According to PBEsol, ZnGa$_2$GeO$_6$ [R3, No. 146] has a softest optical mode frequency at q = 0 (negative if unstable) of 120.3 cm⁻¹, an ε$_∞$ (isotropic average) of 4.490, a directionally averaged long-wavelength refractive index of 2.119 and an optical anisotropy Δn (n$_e$ − n$_o$) of -0.031.

At the PBEsol+DMFT level, Pd$_3$NiO$_4$ [Fmmm, No. 69] shows a largest long-lived d-shell local moment in the paramagnetic state of 1.796 μ_B and a largest unscreened (instantaneous) d-shell local moment of 1.872 μ_B.

At the HSE06+BSE level, Cd$_2$SrC$_3$N$_6$ [C2/m, No. 12] shows an exciton binding energy (lowest direct state) of 0.839 eV, an optical gap (lowest bright exciton) of 3.123 eV and an index of refraction at 589 nm (excitons included) of 2.072.

At the r²SCAN level, AlB$_2$As$_3$ [P3m1, No. 156] shows a density of 4.550 g/cm3, an average nearest-neighbor distance of 2.131 angstrom, a lattice parameter a of 3.580 angstrom, a c of 8.991 angstrom and a mean first-shell distance at the As site of 2.146 angstrom.

According to PET-OMat-S+D3(BJ) (machine-learned potential), Bi$_3$S$_3$O$_2$ [I4/mmm, No. 139] (+1.6% biaxial strain parallel to (001)) has a softest optical mode frequency at q = 0 (negative if unstable) of 11.52 cm⁻¹.

According to HSE12, AlBAsSb [Pmm2] (+4.5% uniaxial strain along [001]) has a density of states within about 0.2 eV of the Fermi energy of 0.014 states/eV per atom.

According to HSE06, AlWNb [Imma, No. 74] has a volume of 16.4 A^3/atom.

According to r²SCAN, VPt3 [Pm-3m] (+1.5% uniaxial strain along [001]) (remark: without LO-TO splitting) has a maximum zone-center phonon frequency (no LO-TO splitting) of 186 cm⁻¹.